CCo2Si2Y2 [C2/m], at 1.5 GPa / PBEsol+DMFT / maximum dynamically screened moment of a d shell in the paramagnetic state: 0.129 μ_B / largest instantaneous d-shell moment m_inst: 1.413 μ_B / QP mass enhancement: 1.165
Au2MnSe4Zr [Fmm2] / PBEsol+DMFT / maximum dynamically screened moment of a d shell in the paramagnetic state: 4.731 μ_B / largest instantaneous d-shell moment m_inst: 4.761 μ_B
L12 Ni3Sn [Pm-3m] / PBEsol+DMFT / maximum dynamically screened moment of a d shell in the paramagnetic state: 0.084 μ_B / largest instantaneous d-shell moment m_inst: 0.985 μ_B / QP mass enhancement: 1.605
Heusler Co2GeMn, at 10 GPa / PBEsol+DMFT / maximum dynamically screened moment of a d shell in the paramagnetic state: 3.315 μ_B / largest instantaneous d-shell moment m_inst: 3.511 μ_B
Al5Ti2W [Pmmm] / PBEsol+DMFT / maximum dynamically screened moment of a d shell in the paramagnetic state: 0.108 μ_B / largest instantaneous d-shell moment m_inst: 1.622 μ_B / QP mass enhancement: 1.075
MoNb3O6 [R3] / PBEsol+DMFT / maximum dynamically screened moment of a d shell in the paramagnetic state: 0.314 μ_B / largest instantaneous d-shell moment m_inst: 1.619 μ_B / QP mass enhancement: 1.283
PdO2F [C2221] / PBEsol+DMFT / maximum dynamically screened moment of a d shell in the paramagnetic state: 0.710 μ_B / largest instantaneous d-shell moment m_inst: 1.277 μ_B
iron monoboride [Cmcm], +2.25% shear strain between [100] and [001] / PBEsol+DMFT / maximum dynamically screened moment of a d shell in the paramagnetic state: 0.980 μ_B / largest instantaneous d-shell moment m_inst: 1.925 μ_B / QP mass enhancement: 2.742